DFT results

At the SevenNet-l3i5 (machine-learned potential) level, AlCoRh2 (Fm-3m, No. 225) (remark: without LO-TO splitting) shows a highest zone-center phonon frequency of 280 cm⁻¹.
At the PET-OMAD-S (machine-learned potential) level, ZrPtCuAl (F-43m) (remark: without LO-TO splitting) shows a highest zone-center phonon frequency of 248 cm⁻¹.
According to PET-MAD-S 1.6 (machine-learned potential), Ir2HfSc (P4/mmm, No. 123) (remark: without LO-TO splitting) has a highest zone-center phonon frequency of 273 cm⁻¹.
At the MACE-MPA-0 (machine-learned potential) level, Sb5Se8 (F-43m) (remark: without LO-TO splitting) shows a highest zone-center phonon frequency of 185 cm⁻¹.
At the SevenNet-l3i5 (machine-learned potential) level, Sc2Sr2BaO6 (I4/mmm, No. 139) (remark: without LO-TO splitting) shows a highest zone-center phonon frequency of 673 cm⁻¹.
According to PET-OMat-S (machine-learned potential), InCuPt2 (I4/mmm, No. 139) (remark: without LO-TO splitting) has a highest zone-center phonon frequency of 187 cm⁻¹.
At the DFT (PBEsol) level, Ru2NaKO6 (C2/c, No. 15) (remark: not the ground state; without LO-TO splitting) shows a highest zone-center phonon frequency of 881 cm⁻¹.
According to DFT (PBEsol), GaZn8Ni6 (R-3, No. 148) (remark: without LO-TO splitting) has a highest zone-center phonon frequency of 285 cm⁻¹.
According to MEAM (force field), CuZr8 (I4/mmm, No. 139) (remark: without LO-TO splitting) has a highest zone-center phonon frequency of 177 cm⁻¹.
At the DFT (r2SCAN) level, Sn2Pt2NbSc (Pmn21, No. 31) (remark: without LO-TO splitting) shows a highest zone-center phonon frequency of 262 cm⁻¹.
At the PET-MAD-S 1.6 (machine-learned potential) level, Sr2SbBr (I41/amd, No. 141) (remark: without LO-TO splitting) shows a highest zone-center phonon frequency of 148 cm⁻¹.
According to DFT (PBEsol), RhCaSb2 (P4/nmm, No. 129) (remark: without LO-TO splitting) has a highest zone-center phonon frequency of 208 cm⁻¹.
At the DFT (PBEsol) level, SnMgNa2Se4 (I-4, No. 82) (remark: without LO-TO splitting) shows a highest zone-center phonon frequency of 300 cm⁻¹.
At the DFT (PBEsol) level, FeMn2V3 (P4/mmm, No. 123) (remark: without LO-TO splitting) shows a highest zone-center phonon frequency of 329 cm⁻¹.
According to DFT (PBEsol), PtMoHf2Si2 (Pmc21, No. 26) (remark: without LO-TO splitting) has a highest zone-center phonon frequency of 395 cm⁻¹.
According to PET-OMat-S (machine-learned potential), SnFeMn2 (F-43m, No. 216) (remark: without LO-TO splitting) has a highest zone-center phonon frequency of 251 cm⁻¹.
At the PET-MAD-S 1.6 (machine-learned potential) level, InNaFr2F6 (Fm-3m, No. 225) (remark: without LO-TO splitting) shows a highest zone-center phonon frequency of 415 cm⁻¹.
According to DFT (PBEsol), caesium calcium iodide (R-3c, No. 167) (remark: without LO-TO splitting) has a highest zone-center phonon frequency of 187 cm⁻¹.
According to MEAM (force field), Mg4Ca3 (I4/mmm, No. 139) (remark: doubtful: it relaxed to a cell whose proportions differ from the given one's by over 8%; without LO-TO splitting) has a highest zone-center phonon frequency of 225 cm⁻¹.
According to PET-OMat-S (machine-learned potential), Co3Cu4 (Imm2) (remark: without LO-TO splitting) has a highest zone-center phonon frequency of 267 cm⁻¹.
At the SevenNet-0 (machine-learned potential) level, Hg3Cd2S2Te3 (R3m, No. 160) (remark: without LO-TO splitting) shows a highest zone-center phonon frequency of 253 cm⁻¹.
At the EAM (force field) level, Ni2Fe (I4/mmm, No. 139) (remark: without LO-TO splitting) shows a highest zone-center phonon frequency of 431 cm⁻¹.
At the DFT (PBEsol) level, Zr2ZnN (R-3m) (remark: without LO-TO splitting) shows a highest zone-center phonon frequency of 525 cm⁻¹.
At the DFT (PBEsol) level, CoMg4 (C2/c, No. 15) (remark: without LO-TO splitting) shows a highest zone-center phonon frequency of 282 cm⁻¹.
At the MACE-MPA-0 (machine-learned potential) level, Cu5ZrSc4 (P4/mmm, No. 123) (remark: without LO-TO splitting) shows a highest zone-center phonon frequency of 162 cm⁻¹.
According to DFT (PBEsol), RhLaGe (P63/mmc, No. 194) (remark: without LO-TO splitting) has a highest zone-center phonon frequency of 238 cm⁻¹.
According to DFT (PBEsol), KMg2Cd2As3 (R-3m) (remark: without LO-TO splitting) has a highest zone-center phonon frequency of 331 cm⁻¹.
According to MACE-MPA-0 (machine-learned potential), PdLa2As (Cmcm, No. 63) (remark: without LO-TO splitting) has a highest zone-center phonon frequency of 149 cm⁻¹.
At the DFT (r2SCAN) level, In4Cu (P4/nbm, No. 125) (remark: doubtful; without LO-TO splitting) shows a highest zone-center phonon frequency of 179 cm⁻¹.
At the DFT (PBEsol) level, AuFrI2Cl (I4/mmm, No. 139) (remark: without LO-TO splitting) shows a highest zone-center phonon frequency of 326 cm⁻¹.
At the rVV10 level, Nb2PtTe6 (C2/m, No. 12) (remark: without LO-TO splitting) shows a highest zone-center phonon frequency of 225 cm⁻¹.
According to DFT (PBEsol), Mg4Pt2Ga3 (C2/m) (remark: without LO-TO splitting) has a highest zone-center phonon frequency of 309 cm⁻¹.